DFT results

1. PbPdO2 (No. 74), Cr(Pd), 1-in-8 replacement: r2SCAN+rVV10 D(E) averaged from about 0.4 eV below to about 0.4 eV above EF 0.085 states/eV per atom, spin polarization around the Fermi energy 15.31 %, total magnetic moment per cell 3.969 Bohr magnetons, largest single-site spin moment (m_max) 3.012 Bohr magnetons
2. YNiP2 (No. 119), As(P), 1-in-18 replacement: DFT-PBEsol D(E) averaged from about 0.4 eV below to about 0.4 eV above EF 0.330 states/eV per atom
3. MnAl (P4/mmm), Ga substituting for Al, 5% Ga: DFT-HSE06 (remark: doubtful: it relaxed to a cell whose proportions differ from the given one's by over 8%) D(E) averaged from about 0.4 eV below to about 0.4 eV above EF 0.390 states/eV per atom, spin polarization around the Fermi energy -44.00 %, total magnetic moment per cell 73.7 Bohr magnetons, largest single-site spin moment (m_max) 3.977 Bohr magnetons
4. LaPtAuAl5 (No. 44), Lu(La), 1-in-4 replacement: MS0 D(E) averaged from about 0.4 eV below to about 0.4 eV above EF 0.305 states/eV per atom
5. Zr2Pt3NiSi4 (No. 115), neutral V(Pt) (5-fold site), 40-atom simulation cell: r2SCAN+rVV10 D(E) averaged from about 0.4 eV below to about 0.4 eV above EF 0.414 states/eV per atom
6. Ta2CN (No. 187), neutral N(i), 32-atom simulation cell: v2-sregTM D(E) averaged from about 0.4 eV below to about 0.4 eV above EF 0.313 states/eV per atom
7. Ti2CrTa3C6 (C2/m), neutral Cr-on-Ta antisite (site 1 of 2), 24-atom cell: optPBE-vdW D(E) averaged from about 0.4 eV below to about 0.4 eV above EF 0.385 states/eV per atom, spin polarization around the Fermi energy 17.64 %, total magnetic moment per cell 5.213 Bohr magnetons, largest single-site spin moment (m_max) 1.852 Bohr magnetons
8. Ge15C (P1), neutral Ge vacancy (site 3 of 15), 32-atom cell: HISS D(E) averaged from about 0.4 eV below to about 0.4 eV above EF 0.124 states/eV per atom
9. TiPtAl (No. 194), neutral V(Pt), 36-atom simulation cell: HSEsol D(E) averaged from about 0.4 eV below to about 0.4 eV above EF 0.514 states/eV per atom
10. ZrTiSi (P4/nmm), neutral N interstitial, 24-atom cell: DFT-PBEsol D(E) averaged from about 0.4 eV below to about 0.4 eV above EF 0.684 states/eV per atom
11. ZrTiSe4 (P2/m), V substituting for Zr, 1 in 4: r2SCAN+D3(BJ) D(E) averaged from about 0.4 eV below to about 0.4 eV above EF 0.250 states/eV per atom, spin polarization around the Fermi energy 42.08 %, total magnetic moment per cell 1.449 Bohr magnetons, largest single-site spin moment (m_max) 1.528 Bohr magnetons
12. Nb2WSiGe (No. 26): vdW-DF3-opt1 D(E) averaged from about 0.4 eV below to about 0.4 eV above EF 0.606 states/eV per atom, ΔE_mix vs. P4/mbm Nb2WSi2 and P4/mbm Nb2WGe2 0.767 meV per atom
13. alpha-Ta2C (P-3m1), Sc substituting for Ta, 1 in 18: SCAN+rVV10 D(E) averaged from about 0.4 eV below to about 0.4 eV above EF 0.314 states/eV per atom
14. BaSrMg12Zn8 (No. 187): DFT (LDA) (remark: doubtful) D(E) averaged from about 0.4 eV below to about 0.4 eV above EF 0.390 states/eV per atom
15. BaRhPtIn2 (No. 129), neutral V(Pt), 30-atom simulation cell: MS1 D(E) averaged from about 0.4 eV below to about 0.4 eV above EF 0.492 states/eV per atom
16. CaScB4 (No. 191): DFT-HSE06 D(E) averaged from about 0.4 eV below to about 0.4 eV above EF 0.162 states/eV per atom